DFT results

VIrAl2 (Fm-3m) was studied in DFT (LDA), where its volume equals 13.5 Å3/atom. Within DFT-r2SCAN, ordered HgSn0.5Si0.5As2 (Fmm2) is found to have a volume of 26.3 Å3/atom. BaLaGeSn (Amm2) was studied in SevenNet-0 (machine-learned potential) (remark: doubtful: it relaxed to a cell whose proportions differ from the given one's by over 8%), where its volume equals 33.9 Å3/atom. Within MACE-MPA-0 (machine-learned potential), Hf3ZnO (Cmcm) is found to have a volume of 16.3 Å3/atom. Within DFT-r2SCAN, Au2AsPO8 (P-4) is found to have a volume of 13.1 Å3/atom. Hg8Zn4Se6TeS5 (Cm) was studied in Stillinger-Weber (force field), where its volume equals 25.3 Å3/atom. Within PET-OMat-S (machine-learned potential), HfCu2Al (P63/mmc) is found to have a volume of 15.2 Å3/atom. Within PET-OMAD-S (machine-learned potential), Sc3AsSeS (Imm2) is found to have a volume of 18.8 Å3/atom. Within DFT-PBEsol, BeHg3S4 (P-43m) is found to have a volume of 22.1 Å3/atom. TiAuTl (F-43m) was studied in PET-OMat-S+D3(BJ) (machine-learned potential), where its volume equals 21.1 Å3/atom. Rh5AgIn4 (P4/mmm) was studied in DFT-PBEsol, where its volume equals 16.0 Å3/atom. SrCuScN (P4/nmm) was studied in SevenNet-0 (machine-learned potential), where its volume equals 19.9 Å3/atom. Within r²SCAN+rVV10, Ni4Br5Cl3 (P1) is found to have a volume of 22.4 Å3/atom. Within DFT-r2SCAN, Ca2MgS3 (P-3m1) is found to have a volume of 21.2 Å3/atom. AlPtNi12Cu2 (I4/mmm) was studied in EAM (force field), where its volume equals 11.4 Å3/atom. ordered Cu2GeSTe0.5Se1.5 (P1) was studied in DFT-r2SCAN, where its volume equals 21.3 Å3/atom. Within optB88-vdW, Cu3NiAl4 (P4/mmm) is found to have a volume of 12.9 Å3/atom. Within DFT-PBEsol, PtNiCu3 (Imm2) is found to have a volume of 12.0 Å3/atom. Ni4Pd2InSn (Amm2) was studied in MACE-MPA-0 (machine-learned potential), where its volume equals 14.2 Å3/atom. MgScNi (Cmcm) was studied in DFT-r2SCAN, where its volume equals 18.6 Å3/atom. Within WC, TiMoN (I41md) is found to have a volume of 11.9 Å3/atom. CoAlO4 (Cmmm) was studied in r²SCAN+rVV10, where its volume equals 8.8 Å3/atom. Ga4PBi2Sb (P-42m) was studied in rSCAN, where its volume equals 28.0 Å3/atom. Within DFT-PBEsol, Sc2Co3Ge (P63/mmc) is found to have a volume of 13.5 Å3/atom.